DFT results

[r²SCAN] Na5AuO4 (C2/m): vibrational free energy (50 K) = 51 meV/atom, vibrational free energy (100 K) = 49 meV/atom, vibrational free energy (200 K) = 38 meV/atom, vibrational free energy (298 K) = 18 meV/atom, vibrational free energy (600 K) = -83 meV/atom, vibrational free energy (1000 K) = -275 meV/atom
[r2SCAN+U] NiP2O7 (P21, no. 4): elastic constant (C46) = -28.3 GPa
[r2SCAN+rVV10] GeAsTe3 (P21/m, no. 11), at 300 K: frequency below which heat is carried (50%) = 28 cm-1, frequency below which heat is carried (90%) = 117 cm-1
[PBEsol on HSE06 bands + SOC] ferroelectric LiTaO3, n-type conduction: density of states mass of all valleys at 300 K = 2.8 m_e, effective density of states at 300 K = 12 ×10¹⁹ per cm³, modelled Seebeck coefficient at 1e18 per cm3 at 300 K = -570 μV/K, modelled highest power factor at 300 K = 5.3 μW/(cm K²), electronic permittivity = 4.30, static permittivity = 37.4
[r2SCAN+U] CuCoAlO4 (P4122), at 600 K: lattice thermal conductivity within one 100 nm grain (a) = 7.1 W/(m K), lattice thermal conductivity within one 100 nm grain (b) = 7.1 W/(m K), lattice thermal conductivity within one 100 nm grain (c) = 7.4 W/(m K)
[r2SCAN + SOC] MgGaAlTe4 (I-4, no. 82), n-type conduction: highest power factor over relaxation time (with a coefficient of at least 100 microvolt per K, 300 K) = 2.4 ×10¹⁰ W/(m K² s), highest power factor over relaxation time (with a coefficient of at least 100 microvolt per K, 600 K) = 6.5 ×10¹⁰ W/(m K² s), highest power factor over relaxation time (with a coefficient of at least 100 microvolt per K, 900 K) = 21 ×10¹⁰ W/(m K² s)
[r²SCAN] Ca2SeS (R-3m), at 300 K: lattice thermal conductivity = 9.9 W/(m K), isotopically pure lattice thermal conductivity = 11 W/(m K), lattice thermal conductivity in 100 nm grains = 6.8 W/(m K), lattice thermal diffusivity = 6.3 mm²/s, isochoric heat capacity = 1.58 MJ/(m³ K), heat capacity weighted anharmonic linewidth percent of frequency = 0.84
[HSE06 + SOC] Hf2N2S (P-3m1, no. 164): undoped Seebeck coefficient (900 K) = -126 μV/K
[r2SCAN + SOC] C10H6CaN4O4 (I41/amd, no. 141), n-type conduction: highest power factor over relaxation time (300 K) = 8.8 ×10¹⁰ W/(m K² s), highest power factor over relaxation time (600 K) = 11 ×10¹⁰ W/(m K² s), highest power factor over relaxation time (900 K) = 12 ×10¹⁰ W/(m K² s)
[HSE06] theta-TaN (P-6m2), Ta 4f7/2 core level (remark: The crystal has few states at the Fermi level, so the lifted electron may raise that level in the supercell, and the energy with it. In r2SCAN such crystals' lines lay up to 0.8 eV above those with the electron taken out): binding energy from the Fermi level = 23.53 eV
[r2SCAN + SOC] Lu2Ge2O7 (P41212), holes (remark: The holes are so heavy that they may hop rather than move in bands, which the calculation assumes): highest power factor over relaxation time (300 K) = 4.6 ×10¹⁰ W/(m K² s), highest power factor over relaxation time (600 K) = 5.3 ×10¹⁰ W/(m K² s), highest power factor over relaxation time (900 K) = 4.9 ×10¹⁰ W/(m K² s)
[r2SCAN+rVV10] YSiTe3 (P-31m, no. 162), at 300 K: lattice thermal conductivity (a) = 4.5 W/(m K), lattice thermal conductivity (b) = 4.5 W/(m K), lattice thermal conductivity (c) = 1.1 W/(m K)
[r²SCAN] GdGaGe2O7 (P21/c, no. 14), at 300 K: lattice thermal conductivity = 4.4 W/(m K), isotopically pure lattice thermal conductivity = 4.4 W/(m K), lattice thermal conductivity in 100 nm grains = 3.0 W/(m K), lattice thermal diffusivity = 1.8 mm²/s, isochoric heat capacity = 2.51 MJ/(m³ K), heat capacity weighted anharmonic linewidth percent of frequency = 1.7
[r²SCAN] BaCrTeO6 (C2, no. 5), at 600 K: lattice thermal conductivity within one 100 nm grain (a) = 2.0 W/(m K), lattice thermal conductivity within one 100 nm grain (b) = 2.0 W/(m K), lattice thermal conductivity within one 100 nm grain (c) = 1.0 W/(m K)
[r2SCAN+rVV10] Cd3Zn2TeSe4 (Imm2, no. 44): highest phonon frequency = 230 cm-1, highest longitudinal phonon frequency at gamma = 230 cm-1, mean phonon frequency = 130 cm-1, Debye temperature of the mean phonon frequency = 249 K, widest phonon gap = 0 cm-1, zero point energy = 24.1 meV/atom
[r2SCAN+rVV10] cristobalite-like GeSe2 (I-42d), at 600 K: median free path (heat carriers) = 13 nm, median speed (heat carriers) = 1.6 km/s, median lifetime (heat carriers) = 7.6 ps